{"formula": "periclase (MgO)", "case": "Ga_Mg-Sc_Mg complex, charge +1, spin 1/2, about C2v symmetry, nucleus: O with 4 Mg at 2.02 to 2.14 Å and 1 Sc at 2.10 Å, 2.36 Å from the atom with the most spin, mean of 2 alike", "xc": "HSE06", "remark": "this charge is never the stable one", "a_iso(¹⁷O) [MHz]": -125, "uniaxial hyperfine constant b of the oxygen-17 nucleus (A∥ = a + 2b) [MHz]": -13.2, "oxygen-17 quadrupole coupling constant (QCC) [MHz]": 0.35, "quadrupolar asymmetry parameter η_Q": 0.62, "Voronoi spin population of the atom [electrons]": 0.095, "integrated s spin density inside the atomic PAW sphere [electrons]": 0.014}
{"formula": "alpha-Al2O3", "case": "Pt_Al, charge 0, spin 1/2, about C1 symmetry, nucleus: O with 3 Al at 1.84 to 1.99 Å and 1 Pt at 2.00 Å, 2.0 Å from the atom with the most spin, mean of 2 alike", "xc": "HSE06", "a_iso(¹⁷O) [MHz]": -10.5, "uniaxial hyperfine constant b of the oxygen-17 nucleus (A∥ = a + 2b) [MHz]": -3.07, "oxygen-17 quadrupole coupling constant (QCC) [MHz]": -5.04, "quadrupolar asymmetry parameter η_Q": 0.62, "Voronoi spin population of the atom [electrons]": 0.014, "integrated s spin density inside the atomic PAW sphere [electrons]": 0.001}
{"formula": "monoclinic HfO2", "sg": "P21/c", "case": "Se on O's site, charge -1, spin 1/2, on the O site with 3 Hf at a mean 2.08 Å, about C1 symmetry, nucleus: O with 4 Hf at 2.13 to 2.27 Å, 2.13 Å from the atom with the most spin", "xc": "r2SCAN on HSE06 geometries", "remark": "in a test radical the isotropic part was over 25% off the all-electron value", "a_iso(¹⁷O) [MHz]": -3.83, "uniaxial hyperfine constant b of the oxygen-17 nucleus (A∥ = a + 2b) [MHz]": -5.96}
{"formula": "monoclinic ZrO2", "sg": "P2_1/c", "case": "Ga_Zr-F_i complex, charge -1, spin 1/2, about C1 symmetry, nucleus: O with 3 Zr at 2.06 to 2.14 Å, 2.49 Å from the atom with the most spin", "xc": "HSE06", "remark": "this charge is never the stable one", "a_iso(¹⁷O) [MHz]": -7.00, "uniaxial hyperfine constant b of the oxygen-17 nucleus (A∥ = a + 2b) [MHz]": -6.15, "oxygen-17 quadrupole coupling constant (QCC) [MHz]": -1.03, "quadrupolar asymmetry parameter η_Q": 0.83, "Voronoi spin population of the atom [electrons]": 0.033, "integrated s spin density inside the atomic PAW sphere [electrons]": 0.001}
{"formula": "α-quartz SiO2", "sg": "P3_221", "case": "Ge_Si-Cu_i complex, charge +2, spin 1/2, about C1 symmetry, nucleus: O with 2 Si at 1.68 to 1.69 Å and 1 Cu at 1.90 Å, 1.9 Å from the atom with the most spin", "xc": "DD-PBE0 on HSE06 geometries", "a_iso(¹⁷O) [MHz]": -29.2, "uniaxial hyperfine constant b of the oxygen-17 nucleus (A∥ = a + 2b) [MHz]": -7.73, "oxygen-17 quadrupole coupling constant (QCC) [MHz]": 5.24, "Voronoi spin population of the atom [electrons]": 0.036}
{"formula": "ordered Hf0.5Zr0.5O2", "sg": "Pc", "case": "Al_Zr-F_O complex, polar orthorhombic phase, Hf and Zr in alternate (001) planes, charge +1, spin 1/2, on the O site with 2 Hf and 1 Zr at a mean 2.11 Å, about C1 symmetry, nucleus: O with 2 Zr at 2.00 to 2.25 Å and 1 Hf at 2.13 Å, 2.78 Å from the atom with the most spin", "xc": "r2SCAN on HSE06 geometries", "remark": "a lower, rearranged state exists; in a test radical the isotropic part was over 25% off the all-electron value", "a_iso(¹⁷O) [MHz]": -8.36, "uniaxial hyperfine constant b of the oxygen-17 nucleus (A∥ = a + 2b) [MHz]": -6.82}
{"formula": "cubic Y2O3", "sg": "Ia-3", "case": "Al_Y, charge +1, spin 1/2, on the Y site with 6 O at a mean 2.28 Å, about C1 symmetry, nucleus: O with 1 Al at 1.88 Å and 3 Y at 2.40 to 2.54 Å, 2.96 Å from the atom with the most spin", "xc": "HSE06", "a_iso(¹⁷O) [MHz]": -2.87, "uniaxial hyperfine constant b of the oxygen-17 nucleus (A∥ = a + 2b) [MHz]": -5.74, "oxygen-17 quadrupole coupling constant (QCC) [MHz]": -2.56, "quadrupolar asymmetry parameter η_Q": 0.75, "Voronoi spin population of the atom [electrons]": 0.031, "integrated s spin density inside the atomic PAW sphere [electrons]": 0.001}